When C_S in B1 scandium monosulphide (1 in 16) is calculated with SOGGA, the DOS within ~0.4 eV of EF is 0.494 states/eV per atom.
When As_Se (site 1 of 5) in Pt4SSe5Te2 (space group P3m1) (1 in 15) is calculated with rev-vdW-DF2, the DOS within ~0.4 eV of EF is 0.290 states/eV per atom.
When ZrTiSe4 (space group P2/m) is calculated with HSE06+D3(BJ), the DOS within ~0.4 eV of EF is 0.088 states/eV per atom.
When neutral Cu_Al in CrCuAl2 (space group P4/mmm) (32-atom cell) is calculated with DFT (PBEsol), the DOS within ~0.4 eV of EF is 0.554 states/eV per atom, the spin polarization near EF is 3.85 %, the net magnetic moment of the simulation cell (spin only) is 10.1 Bohr magnetons and the largest on-site spin moment is 1.328 Bohr magnetons.
When a neutral Rh vacancy in ZrRhNiIn (space group F-43m) (32-atom cell) is calculated with SCAN+rVV10, the DOS within ~0.4 eV of EF is 0.704 states/eV per atom.
We ran r²SCAN+D3(BJ)+SOC on AgCu9 (space group P4/m) and found that its DOS within ~0.4 eV of EF is 0.268 states/eV per atom.
When Pd substituting for Ag in Ru6IrAg (space group P4/mmm) (1 in 4) is calculated with hybrid DFT (HSE06), the DOS within ~0.4 eV of EF is 0.848 states/eV per atom.
We ran hybrid DFT (HSE06) on Mo2Si (space group I4/mcm) and found that its DOS within ~0.4 eV of EF is 0.566 states/eV per atom.
When neutral V_Ge (site 2 of 7) in Sn5Si2Ge7 (space group R3m) (42-atom cell) is calculated with r²SCAN+SOC (remark: doubtful: a label or description may not fit the structure that was computed), the DOS within ~0.4 eV of EF is 0.184 states/eV per atom.
When GeSi7C2 (space group Cm) is calculated with vdW-DF-cx, the DOS within ~0.4 eV of EF is 0.093 states/eV per atom.
When Ga substituting for Al (site 1 of 3) in AgAl5 (space group P4/mmm) (1 in 20) is calculated with DFT (PBEsol), the DOS within ~0.4 eV of EF is 0.370 states/eV per atom.
We ran r²SCAN+rVV10 on Ru3AuAl4 (space group Pmmm) and found that its DOS within ~0.4 eV of EF is 0.239 states/eV per atom.
When neutral Te_Bi (site 2 of 2) in Ba8Bi5Te (space group I-4) (28-atom cell) is calculated with r²SCAN+SOC (remark: doubtful: the average over energy may be far from the value at the Fermi level itself, and can even change the other way), the DOS within ~0.4 eV of EF is 0.377 states/eV per atom.
We ran DFT (LDA) on Cd_Ag in AgS2 (space group Fmmm) (1 in 10) and found that its DOS within ~0.4 eV of EF is 0.197 states/eV per atom.
We ran hybrid DFT (HSE06) on neutral H_i in WPd4 (space group R-3m) (35-atom cell) and found that its DOS within ~0.4 eV of EF is 0.743 states/eV per atom.
When Pd substituting for Cu (site 3 of 3) in Sr2Cu4Ga3Sn (space group P-4m2) (12.5% Pd) is calculated with hybrid DFT (HSE06), the DOS within ~0.4 eV of EF is 0.384 states/eV per atom.
When La substituting for Sc in Sc2AsS (space group R-3m) (1 in 14) is calculated with AM05, the DOS within ~0.4 eV of EF is 0.405 states/eV per atom.
We ran mBEEF on a neutral Ti vacancy in Hf3Ti3Ge2Si (space group P31m) (27-atom cell) and found that its DOS within ~0.4 eV of EF is 0.757 states/eV per atom.
When neutral V_La in La2FePdO6 (space group R-3) (30-atom cell) is calculated with DFT (r2SCAN) (remark: not the ground state), the DOS within ~0.4 eV of EF is 0.053 states/eV per atom, the spin polarization near EF is -6.58 %, the net magnetic moment of the simulation cell (spin only) is 15 Bohr magnetons and the largest on-site spin moment is 3.866 Bohr magnetons.
When platinum (space group Fm-3m) is calculated with r²SCAN+SOC, the DOS within ~0.4 eV of EF is 1.405 states/eV per atom.
When CaTcF6 (space group Fm-3m) is calculated with DFT (PBEsol) (remark: doubtful: the average over energy may be far from the value at the Fermi level itself, and can even change the other way), the DOS within ~0.4 eV of EF is 1.026 states/eV per atom.
When neutral V_P in SrMoNiP2 (space group I-4m2) (25-atom cell) is calculated with HISS, the DOS within ~0.4 eV of EF is 0.372 states/eV per atom.
We ran hybrid DFT (HSE06) on MgFeRh4Al2 (space group P4/mmm) and found that its DOS within ~0.4 eV of EF is 0.149 states/eV per atom, its spin polarization near EF is -4.86 % and its largest on-site spin moment is 3.668 Bohr magnetons.
We ran DFT (PBEsol) on neutral V_O (next to 1 Ir and 1 W) in IrWO5 (space group Amm2) (28-atom cell) and found that its DOS within ~0.4 eV of EF is 0.308 states/eV per atom.